## Na2NiVF7 (space group Imma)
r2SCAN+rVV10 results
remark: not the ground state; doubtful
calculated maximum gap around the Fermi energy: 1.086 eV

## In4AsSb3 (space group Pm), neutral Sb vacancy (site 1 of 3), 32-atom cell, from the pure elements
PET-MAD-S 1.6 (machine-learned potential) results
energy of formation: 2.36 eV

## ordered Sc0.5In0.5N (space group P3m1), Al atom occupying a Sc lattice site (site 2 of 2), substitution level 1/8
AM05 results
calculated maximum gap around the Fermi energy: 1.176 eV
calculated occupied-unoccupied gap: 1.176 eV

## Nb2Cr3Al (space group R-3m), neutral Al-on-Nb antisite, 24-atom cell
r2SCAN+rVV10 results
electronic DOS in a window of about ±0.4 eV centered on the Fermi energy: 0.707 states/eV per atom

## Ag4CuZn5 (space group P4/mmm), (101)-oriented surface, 11.5 Å thick film
HISS results
remark: doubtful: it includes the strain energy of another functional's geometry
surface energy: 1.14 J/m²

## Pt7Ni2 (space group P-31m), (11-20)-oriented surface, 7.1 Å thick film
GGA-PBEsol results
work function Φ: 5.60 eV

## MgZn2Te3 (space group Cc), (010)-oriented surface, 19.8 Å thick film
HSE12s results
calculated VBM–CBM gap: 2.75 eV

## diiron silicide (Fe2Si) (space group P-62m), (10-10)-oriented surface, 22.2 Å thick film
HSE06 results
work function Φ: 4.66 eV

## SnAsTe3, Al atom occupying an As lattice site in a sheet, substitution level 1/7
r2SCAN+SOC results
remark: doubtful: it includes the strain energy of another functional's geometry
substitutional energy: -1.31 eV

## PbSn4SeTe4 (space group I4/mmm), (100) surface, 8.8 Å film
r²SCAN results
surface energy: 0.22 J/m²

## Ti5Si (space group R32), (10-10)-oriented surface, 7.2 Å thick film
MACE-MPA-0 (machine-learned potential) results
surface energy: 1.80 J/m²

## TaCoNiAl (space group F-43m), (110)-oriented surface, 8.3 Å thick film
LDA results
electronic DOS in a window of about ±0.2 eV centered on the Fermi energy: 0.831 states/eV per atom

## SrCuSeF (space group P4/nmm), Sb substituting for Se, 1 in 8
LDA results
remark: doubtful
total spin magnetic moment of the cell: 0.270 Bohr magnetons
highest spin magnetic moment among all atomic sites: 0.034 Bohr magnetons

## cubic magnesium silicide, neutral Si vacancy defect, simulation box of 48 atoms
LAK results
total spin magnetic moment of the cell: 2 Bohr magnetons
highest spin magnetic moment among all atomic sites: 0.026 Bohr magnetons

## TiNbMoCo (space group F-43m)
MS-B86bl results
electronic DOS in a window of about ±0.4 eV centered on the Fermi energy: 0.662 states/eV per atom

## In2AlAsSb2 (space group P1)
HSE12 results
median energy of optical transitions: 4.082 eV

## BaPdSb2 (space group P21/m), neutral B interstitial, 32-atom cell
optB88-vdW results
electronic DOS in a window of about ±0.4 eV centered on the Fermi energy: 0.435 states/eV per atom

## Rh2PtIn (space group I4/mmm)
GGA-PBEsol results
bulk modulus B0: 224 GPa

## Nb3B2 (space group P4/mbm)
HISS results
electronic DOS in a window of about ±0.4 eV centered on the Fermi energy: 0.216 states/eV per atom

## HfZrO2 (space group P321)
SCAN+rVV10 results
V/N: 12.4 Å³ per atom

## MgCdZn2Te4 (space group Amm2), Ga atom occupying a Zn lattice site, substitution level 1/8
r²SCAN results
unit-cell parameter a: 4.475 angstrom
b-axis lattice constant: 8.932 angstrom
unit cell dimension c: 12.75 angstrom
average distance from the dopant site to its 4 nearest neighbors: 2.797 angstrom
relative change in mean atomic volume: 1.219 %

## YScIn2N4 (space group I-4m2), (100)-oriented surface, 9.4 Å thick film
HSE06 results
VBM depth below vacuum: 4.31 eV

## CrSnO4 (space group I-4m2), (100) surface, 3.8 Å film
HSE06 results
electron affinity: 5.51 eV

## CaLaNiCu (space group Amm2), (110)-oriented surface, 5.7 Å thick film
HSE06 results
remark: doubtful: it includes the strain energy of another functional's geometry
surface energy: 0.61 J/m²

## Mg6Y2Zr (space group P6/mmm), (11-20)-oriented surface, 8.9 Å thick film
WC results
surface energy: 1.09 J/m²

## Rb2TeSe2 (space group Cc), neutral Rb vacancy defect (7-fold site), simulation box of 30 atoms
DD-PBE0 results
remark: doubtful
total spin magnetic moment of the cell: 1 Bohr magnetons

## ZnCd7S2Se4Te2 (space group Imm2)
B3LYP results
calculated VBM–CBM gap: 1.23 eV

## AlIn4NAs3Sb (space group Cm)
PET-OMAD-S (machine-learned potential) results
G_Hill: 25.03 GPa
VRH Young's modulus: 65.84 GPa
frequency of the highest optical mode at Γ in the computed cell: 461.6 cm^-1
polycrystalline Poisson's ratio ν (Hill average): 0.316
estimated Vickers hardness (empirical correlation): 3.779 GPa
longitudinal wave velocity of the polycrystalline aggregate: 4.035 km s⁻¹

## bismuth niobate (BiNbO4) (space group Cmc2_1)
HSE06 results
calculated VBM–CBM gap: 3.74 eV
observed: BiNbO4 (phase not stated): band gap 2.6 eV

## Ge5Si4C (space group Cm)
GFN1-xTB (tight binding) results
electronic DOS in a window of about ±0.4 eV centered on the Fermi energy: 0.104 states/eV per atom

## Ni2CuAl (space group I4/mmm), (100)-oriented surface, 5.6 Å thick film
LDA results
electronic DOS in a window of about ±0.2 eV centered on the Fermi energy: 0.444 states/eV per atom

## Pd3Cu2Au3 (space group Amm2)
HSEsol results
electronic DOS in a window of about ±0.4 eV centered on the Fermi energy: 0.277 states/eV per atom